Simulation summary

CoSn<sub>2</sub> in I4/mcm, No. 140, face: (1 1 0) | r2SCAN | surface energy of the most stable (110) termination: 0.59 J/m²